Computed values

amorphous InGaZnO₄, In atom (bonded to 5 O at 2.06 to 2.26 Å), quenched sample no. 7, free of defects / LAK on r²SCAN geometries (remark: such values missed their lab check, which had only other elements; a learned potential made the glass; the sign means little, as η is near 1) / indium-115 quadrupolar coupling C_Q: 259 MHz